Simulation summary

crystal  case  theory  remark  force on the incident particle [eV/Å]  projectile distance to the closest oxygen atom [Å]  projectile depth below the topmost host atom (negative if above) [Å]
a-SiO2 (free OH areal density 1.4 nm⁻²)  one impact of a neutral 35 eV Ar atom, at normal incidence, lateral offsets 0.34 Å from O (0.6 Å down from the top) and 1.46 Å from Si (1.2 Å down from the top), surface at 0 K, at F_max on the projectile  r2SCAN molecular dynamics  one trajectory, not a mean; a learned potential made the glass  31.3  1.55  -0.61